DFT results

With DFT (PBE), we obtain for Ag2SrGeSe4 in I222 a volumetric mass density of 5.42 g/cc, a decomposition energy ΔE_d (compound minus competing phases) of -7 meV per atom, a cohesive energy E_c of 3.28 eV per atom and a density of states at the Fermi energy of 0.01 per eV per atom.